{"formula": "FeMoAl", "sg": "P-3m1, #164", "xc": "WC", "remark": "not the ground state; doubtful: it includes the strain energy of another functional's geometry", "ΔE_mix vs. P-3m1 Fe2Al and P-3m1 Mo2Al [meV/atom]": 97.00}